Calculated properties

PBE+U gives trigonal EuSr3Ta2O9 in P-3m1, no. 164 an E_form of -3.36 eV/atom.